Computed values

O interstitial near the SiO2/4H-SiC(11-20) interface, distance to interface 1 = 0.6 Å, in a-SiO2, CN(Si) = 2 at q = +2, CN(Si) = 2 at q = -2 by TASK (remark: one site in one model; a metastable level in HSE06; the defect moves or rebonds away from this site; the same calculation in HSE06 missed its lab check) -> ε(+2/+1) − E_VBM, 4H-SiC 0.98 eV, ε(+1/0) − E_VBM, 4H-SiC 0.39 eV
the reaction Ru(Me-amd)2(CO)2* → Ru(Me-amd)(CO)2* + Me-amd* on Ru(0001) precovered with 5.0 CH3 per nm², 1.59 nm² cell, Me-amd: N,N'-dimethylacetamidinate by rev-vdW-DF2 (remark: this method missed its lab check on clean surfaces' barriers; the clean surface was searched harder than the layer; DFT didn't follow the whole path; it binds differently on the clean surface) -> ΔΔE_TS (covered − clean, each vs. gas phase) 2.84 eV
zircon-type ZrSiO4, point defect V_Si, spin-polarized, total moment 0 μB at charge state -2 and 1 μB at charge state -3, not the lowest-energy structure but a metastable one at charge state -2 by HSE (remark: one charge is never the lowest (negative U); a lower electronic state was found; the carrier changes its orbital on the way; one vibration describes it poorly; such barriers missed their lab check, and real ones can be far lower) -> Marcus electron-capture barrier, q = -2 0.05 eV, hole capture barrier E_b (classical, CCD, initial charge state q = -3) 0.03 eV, Marcus barrier for valence-band hole capture by the -3 charge state 0.13 eV
F-43m SiGe host with vanadium incorporated at 1.56% of the silicon lattice positions (3.7×10²⁰ cm⁻³), atomically ordered alloy, neutral dopants on a regular lattice, r2SCAN cell of the dopant-free crystal, SOC off by TASK on r²SCAN geometries (remark: the same calculation in HSE06 missed its lab check) -> theoretical doped-minus-undoped band gap difference using the host-like band edges 0.040 eV
corundum (Al2O3), point defect Co_i, charge +1, spin 1, about S6 symmetry, nucleus: Al with 6 O at 1.84 to 1.97 Å, 3.68 Å from the atom with the most spin, mean of 6 alike by DD-PBE0 on HSE06 geometries -> spin density integrated over the atom's Voronoi cell 0.002 electrons
alpha-Si3N4, point defect C_Si, 6c site, 4-fold coordinated by nitrogen, average site–N distance 1.74 Å by HSE -> 300 K emission peak width (FWHM) for capture of a VBM hole by the -1 charge state 0.78 eV
VN (P-6m2, #187), point defect Pt_V by optB86b-vdW on r²SCAN geometries (remark: not checked against measurements) -> solution energy of Pt relative to bulk Pt and bulk V 6.10 eV
cubic CaF2, point defect Y_Ca, spin-polarized, total moment 1 μB at charge state 0 and 0 μB at charge state -1, not the lowest-energy structure but a metastable one at charge state 0 by DD-r²SCAN (remark: one charge is never the lowest (negative U)) -> transition level ε(0/-) measured from the VBM 10.91 eV, transition level ε(0/-) measured down from the CBM 1.85 eV
α-cristobalite SiO2(101) with 4.9 Q³ silanols/nm², C atom (in C10H10O3Y; bonded to H, O and 2 C; one of 2 alike) of the adsorbed product of the step O-Y(C5H5)2* + O3 → O-Y(C5H5)(C5H5O3)* (earlier: YCp3 binds at O-H and loses Cp as CpH), surface coverage 0.61 nm⁻² by r²SCAN on r²SCAN+rVV10 geometries (remark: the product may have lower forms) -> ground-state Bader charge of C 0.42 e, q_Bader(C) with the core hole (hole charge included) -0.60 e, adsorbate's uptake of Bader electrons in response to core ionisation (overstates the charge transfer) 0.08, range (max − min) of C 1s shifts over like atoms in the initial-state approximation 0.07 eV
(100)-oriented HfF4 surface, reaction Hf* + 4 F* + Hdmae(g) → Hf vacancy + HfF3(dmae)(g) + HF(g) (dmae = 2-dimethylaminoethoxide) at a top Hf atom (originally bonded to 6 F), cell area 1.52 nm² by r²SCAN+rVV10 (remark: this method missed its lab check on which materials etch) -> overall reaction energy, normalised to the number of atoms removed 3.29 eV
short-circuited TiC(111)/HfO2(001)/TiC(111) capacitor with a polar Pca2_1 film and C-terminated electrodes, 8 cation planes thick, rock-salt TiC strained to fit the film, single domain, polarization counted from cubic fluorite, at the interface that the polarization points toward by r²SCAN+rVV10 (remark: not checked against measurements; an electrode reconstructed; an interface reacted; the film reconstructed here) -> area-normalised count of contacts from film oxygen to electrode titanium 15.3 per nm², d_min(O_film–Ti_electrode) 2.00 angstrom, average O(film)–Ti(electrode) bond length 2.08 angstrom, area-normalised count of contacts from film hafnium to electrode carbon 25.5 per nm², d_min(Hf_film–C_electrode) 2.21 angstrom, average Hf(film)–C(electrode) bond length 2.41 angstrom
SiO2/Si(001), added Br atom (bonded to 1 Si at 2.22 Å; 0.8 Å into the amorphous SiO2 from the interface) at a Si dangling bond (backed by three Si, a model of the Pb1 centre) with added Br (charge 0; at the interface) in a stack by r²SCAN ΔSCF on HSE06 geometries (remark: atoms' shifts narrowly missed their lab check; one small model of the interface) -> Br 3d5/2 peak position in binding energy (zero at the Si VBM, one-point experimental calibration) 68.86 eV